Compound & Symmetry & Case & Functional & Remark & Result \\
\hline
Al6PSb5 & P3m1 & - & DFT-r2SCAN & - & calculated minimum direct energy gap 0.538 eV \\
Cs2AgInCl6 double perovskite & Fm-3m & - & PET-OMAD-S (machine-learned potential) & - & lowest optical-branch frequency at the BZ center (negative for an imaginary mode) 37.48 cm⁻¹ \\
MgAgGaSe3 & Cm & - & DFT-r2SCAN & without LO-TO splitting & highest optical phonon frequency at Γ 302 cm⁻¹ \\
Mg2Cd2HgTe5 & R3m & under biaxial strain of -2.4% in the (0001) plane & DFT-PBEsol & - & energy relative to the unstrained structure 8.631 meV per atom; average in-plane stress (tensile positive) -1.720 GPa \\
Sr3OTe2 & P-3m1 & - & DFT-HSE06 & - & calculated minimum direct energy gap 2.289 eV \\
TaIr2B4 & Immm & in the TaCo2B4 lattice & DFT-HSE06 & - & lowest optical-branch frequency at the BZ center (negative for an imaginary mode) 134.6 cm⁻¹ \\
Sr2AgMg & P4/mmm & - & DFT-PBEsol & - & C33 31.50 GPa; C44 18.84 GPa; Drude plasma energy ħω_p averaged over directions 4.549 eV; ω_p (basal plane) 4.727 eV; direction-averaged ρλ 14.19 10⁻¹⁶ Ω m²; basal-plane ρλ 13.39 10⁻¹⁶ Ω m² \\
CrGaS3 & Cmc21 & - & DFT-HSE06 & - & maximum local spin moment 2.976 Bohr magnetons \\